* Pd5PtSn8 in P2/m: r2SCAN (remark: doubtful: it includes the strain energy of another functional's geometry) formation energy referenced to the R$\bar{3}$m phases of Pt$_3$Sn$_4$ and Pd$_3$Sn$_4$ 0.885 meV/atom